First-principles data

## gas-phase dissociative ionization e⁻ + LaCl2(OEt) → LaCl(OEt) + Cl⁺ + 2 e⁻
CCSD(T)//ωB97X-D3(BJ) results
remark: not checked against measurements
thermochemical threshold energy at 0 K: 18.16 eV

## gas-phase dissociative ionization e⁻ + As(OH)(OiPr)2 → As(OH)(OiPr) + OiPr⁺ (rearranged) + 2 e⁻
PBE0-D3(BJ)//ωB97X-D3(BJ) results
remark: not checked against measurements
thermochemical threshold energy at 0 K: 8.93 eV

## gas-phase dissociative electron attachment e⁻ + AsMe2(NiPr2) → AsMe(NiPr2)⁻ + CH3
PBE0-D3(BJ)//ωB97X-D3(BJ) results
remark: not checked against measurements
thermochemical threshold energy at 0 K: 1.83 eV

## gas-phase dissociative electron attachment e⁻ + RuCp2 → RuCp + Cp⁻
CCSD(T)//ωB97X-D3(BJ) results
remark: not checked against measurements
thermochemical threshold energy at 0 K: 4.46 eV